Crystal, Functional, Remark, Result
dissociation of adsorbed AlHCl into adsorbed AlCl and H on Ru(0001), optB88-vdW//rev-vdW-DF2, the same calculation in rev-vdW-DF2 missed its lab check, "intrinsic activation energy of the surface step, from the adsorbed reactant 0.05 eV"
AlF* → Al* + F* on Mo(321), RPBE//rev-vdW-DF2, -, "intrinsic activation energy of the surface step, from the adsorbed reactant 0.60 eV; ETS relative to the gas-phase reactant -2.16 eV"
dissociation of adsorbed CH2COH into adsorbed CH2CO and H on Ir(111), optB88-vdW//rev-vdW-DF2, the same calculation in rev-vdW-DF2 missed its lab check, "intrinsic activation energy of the surface step, from the adsorbed reactant 0.61 eV"
dissociation of adsorbed CH3CHOH into adsorbed CH3COH and H on Rh(111), rev-vdW-DF2, this method missed its lab check, "intrinsic activation energy of the surface step, from the adsorbed reactant 0.36 eV"
*TaF4 → *TaF3 + *F on Al3Ta(110) (Al-terminated), r2SCAN+rVV10//rev-vdW-DF2, the same calculation in rev-vdW-DF2 missed its lab check, "intrinsic activation energy of the surface step, from the adsorbed reactant 0.60 eV"